With HSE06 hybrid DFT, we obtain for Cd₄Li₃RbF₁₂ (Im3̄) a theoretical band-gap energy of 5.6 eV.
With HSE06 hybrid DFT, we obtain for LaFeIrO6 (P312) a theoretical band-gap energy of 1.5 eV.
Calculations on BaTi8O16 (C2/c) with HSE06 hybrid DFT yield a theoretical band-gap energy of 1.3 eV.
Calculations on Sn₄Au₄Hf₃ (I4̄2m) with HSE06 hybrid DFT yield a theoretical band-gap energy of 0.6 eV.
With HSE06 hybrid DFT, we obtain for SnBeCl₄ (Pmn2₁) a theoretical band-gap energy of 3.9 eV.
Calculations on Nb₂AcRb₃O₈ (P3̄m1) with HSE06 hybrid DFT yield a theoretical band-gap energy of 5.7 eV.
With HSE06 hybrid DFT, we obtain for GaHgF₆ (P1̄) a theoretical band-gap energy of 1.7 eV.
With HSE06 hybrid DFT, we obtain for CuRb₂AsO₄ (P2₁/m) a theoretical band-gap energy of 3.5 eV.
With HSE06 hybrid DFT, we obtain for PaNpO6 (I4/mmm) a theoretical band-gap energy of 2.7 eV.
Calculations on SmRb₃P₂S₈ (P2₁) with HSE06 hybrid DFT (remark: 4f levels left out) yield a theoretical band-gap energy of 3.1 eV.
With HSE06 hybrid DFT, we obtain for Cu₂Fe₃VP₆O₂₄ (P1) a theoretical band-gap energy of 2.4 eV.
With r2SCAN meta-GGA, we obtain for InPt₄La (F4̄3m) a theoretical band-gap energy of 0.0 eV.